First-principles data

Compound, Space group, Method, Remark, Result
C8H5CrNO3, P21/c, r²SCAN+rVV10, -, electron density-of-states effective mass 6.7 m_e; effective conduction band density of states (300 K) 4.3e+20 cm⁻³; energy offset of the second conduction band from the first 0.00 eV; density of states effective mass of holes 34 m_e; effective DOS N_v (T = 300 K) 4.9e+21 cm⁻³; energy separation between the two highest valence bands 0.00 eV
InPd2Mg, Cmcm, r2SCAN, -, density of electronic states at ε_F 0.35 per eV per atom
Pd4ZrMg3, P4/mmm, r2SCAN, -, bare intraband plasma frequency ħω_p 5.28 eV; lowest unscreened intraband plasma energy over electric-field directions 4.88 eV; energy of the lowest-lying plasmon 12.02 eV; −ε_1/ε_2 at 633 nm 0.79; solar absorptance of an opaque sample 30 %; T_vis of a 10 nm film 37 %
Zn9CuMn2, P-1, r2SCAN, -, enthalpy of formation -0.04 eV atom⁻¹
Au2RhLa, I4/mmm, r2SCAN, -, D(E_F) with spin-orbit interaction 0.19 per eV per atom
AgNaRb2F6, Fm-3m, r2SCAN, -, Bader volume averaged over Rb sites 24.5 Å^3; Bader volume averaged over Na sites 7.6 Å^3; Bader volume averaged over Ag sites 12.1 Å^3; Bader volume averaged over F sites 15.2 Å^3
Np(PO4)F, C2/m, HSE06, -, calculated band gap E_g 3.70 eV
La2YPd9, P4/mmm, r2SCAN, -, Bader volume averaged over La sites 18.0 Å^3; Bader volume averaged over Y sites 13.3 Å^3; Bader volume averaged over Pd sites 18.6 Å^3
BiTaTi4, P-1, r2SCAN, -, worst-axis ρ_0λ 37.1 ×10⁻¹⁶ Ω m²; current spin polarization 28 %
PdCoF6, R-3, r²SCAN+U, -, conduction-band effective mass 3.90 m_e
BiMgTiO5, P21/c, r2SCAN, -, 6s orbital population per Bi atom (occupied states) 1.5; E_F-referenced center of mass of the occupied Bi 6s partial DOS -8.69 eV; 6p orbital population per Bi atom (occupied states) 1.2; E_F-referenced center of mass of the occupied Bi 6p partial DOS -4.61 eV; 3d orbital population per Ti atom (occupied states) 2.0; E_F-referenced center of mass of the occupied Ti 3d partial DOS -3.53 eV
Mg2AgAuGa, P21/m, r2SCAN, -, enthalpy of formation -0.31 eV atom⁻¹
AlBiSr2Te5, Cmc21, r²SCAN+rVV10, -, absolute value of the nuclear quadrupole coupling constant of aluminum 3.98 MHz; highest nuclear quadrupole resonance frequency of aluminum 1.16 MHz
VCa2O4Cl, Pbcm, r2SCAN, -, Bader volume averaged over Ca sites 12.3 Å^3; Bader volume averaged over V sites 7.2 Å^3; Bader volume averaged over O sites 15.4 Å^3; Bader volume averaged over Cl sites 30.2 Å^3
AuNi6W, P4/mmm, r2SCAN, -, calculated band gap E_g 0.00 eV
Nb4Mo2C3As3, C2/c, r2SCAN, -, average Nb Bader charge 1.52 e; average Mo Bader charge 1.04 e; average C Bader charge -1.73 e; average As Bader charge -0.99 e
Mo4Sm2O15, P-1, HSE06, 4f levels left out, calculated band gap E_g 3.86 eV
C40H32N2O4, P-1, r²SCAN+SOC, -, magnitude of the valence-band spin splitting 0.00 meV; spin-splitting coefficient α_VB 0.00 eV Å; conduction-band spin splitting Δ_c 0.00 meV; spin-splitting parameter α of the conduction band 0.00 eV Å
PtRhLa4, P21/m, r2SCAN, -, reflectance trough wavelength 390 nm; minimum reflectance of the dip 43 %
CuCoHf4P2, Pm, r2SCAN, -, Drude plasma frequency 2.02 eV; rms band velocity at the Fermi level 2.29 ×10⁵ m/s; product of electrical resistivity ρ and carrier mean free path λ 29.6 ×10⁻¹⁶ Ω m²; lowest plasma frequency ω_p 1.30 eV; largest principal plasma frequency 2.52 eV; ρ × λ (best axis) 20.2 ×10⁻¹⁶ Ω m²
Ca2Ba13, P-1, r2SCAN, -, net spin moment 0.03 μB/atom
C19H16N2O2S, P-1, r²SCAN+rVV10, -, electron effective mass m_e* at 19° to [110] 22 m_e
MoTi2Si6, C222, r2SCAN, -, Bader volume averaged over Ti sites 9.5 Å^3; Bader volume averaged over Mo sites 14.9 Å^3; Bader volume averaged over Si sites 14.9 Å^3
In2Sr8Ge, C2/m, r2SCAN, -, average Sr Bader charge 1.09 e; average In Bader charge -2.92 e; average Ge Bader charge -2.85 e